Task: estimate the optB88-vdW result for Sn4ZrSe10 [P-3m1].
Answer: volume per atom 27.2 Å^3/atom